Simulation summary

r2SCAN run on monoclinic Hg3In2Te6 [C2, No. 5] finished: formation energy from the elements = -0.33 eV atom⁻¹
r2SCAN run on Mn3FeGe4 [R3] finished: B_0 = 91 GPa